{"compound": "nickel disilicide", "space_group": "No. 225", "system": "Rh at the Si position (RhSi), site fraction 1/32", "method": "DFT (PBEsol)", "average DOS within approximately ±0.4 eV of the Fermi level [states/eV per atom]": 0.260}
{"compound": "Fe2Co3", "space_group": "P3m1", "method": "DFT (r2SCAN)", "average DOS within approximately ±0.4 eV of the Fermi level [states/eV per atom]": 0.865, "DOS spin polarization near EF [%]": -70.46, "maximum atom-resolved spin moment [Bohr magnetons]": 2.773}
{"compound": "FePtNi2", "space_group": "No. 119", "system": "(100)-oriented surface, film 5.4 angstroms in thickness", "method": "DFT (PBEsol)", "average DOS within approximately ±0.2 eV of the Fermi level [states/eV per atom]": 1.191, "DOS spin polarization near EF [%]": -64.46, "maximum atom-resolved spin moment [Bohr magnetons]": 3.165}
{"compound": "ordered RbPt2Se0.5S2.5", "space_group": "No. 8", "method": "DFT (PBEsol)", "E_form [eV atom⁻¹]": -0.70}
{"compound": "La2GaAl2Si3", "space_group": "Pm", "method": "HSE12s", "average DOS within approximately ±0.4 eV of the Fermi level [states/eV per atom]": 0.344}
{"compound": "SrCrF5", "space_group": "No. 15", "system": "O at the F position (OF) (site 3 of 3), site fraction 1/20", "method": "DFT (PBEsol)", "substitution energy E_sub [eV]": 2.17}
{"compound": "Ca2Ag6Zn", "space_group": "No. 164", "system": "(10-10)-oriented surface, film 10.1 angstroms in thickness", "method": "DFT (PBEsol)", "remark": "doubtful", "average DOS within approximately ±0.2 eV of the Fermi level [states/eV per atom]": 0.421}
{"compound": "CaMg5As4", "space_group": "P-3m1", "system": "(11-20) surface, 8.6 Å film", "method": "DFT (r2SCAN)", "ionization energy [eV]": 4.50}